{"formula": "MoCrO6", "sg": "Pm", "xc": "r2SCAN+rVV10", "effective mass of electrons [m_e]": 5.09}
{"formula": "AlGaIn2N8Sc4", "sg": "Cm, no. 8", "case": "uniaxial strain ∥ [010]: +4.5%", "xc": "GGA-PBEsol", "effective mass of electrons [m_e]": 0.44}
{"formula": "SnSe2 (stannic selenide)", "case": "ultrathin sheet", "xc": "GGA-PBE", "effective mass of electrons [m_e]": 0.33}
{"formula": "PbNb2O6", "sg": "R3", "case": "+1% biaxial strain in the (0001) plane, other dimensions held", "xc": "GGA-PBE", "remark": "doubtful", "effective mass of electrons [m_e]": 5.59}
{"formula": "AlBN2", "sg": "Pmma", "case": "at 3 GPa", "xc": "DFT-LDA", "effective mass of electrons [m_e]": 0.53}
{"formula": "ScIn3Al2N6", "sg": "Cm", "xc": "BLYP", "effective mass of electrons [m_e]": 0.22}
{"formula": "AlB5P6", "sg": "Cm, no. 8", "case": "uniaxial strain ∥ [100]: +0.8%", "xc": "GGA-PBE", "remark": "doubtful", "effective mass of electrons [m_e]": 0.32}
{"formula": "rutile titanium(IV) oxide", "case": "12 GPa", "xc": "PW91", "remark": "doubtful", "effective mass of electrons [m_e]": 0.83, "measured": "TiO2 (anatase, I41/amd) at ambient pressure: electron mass = 1 m_e (approximate)"}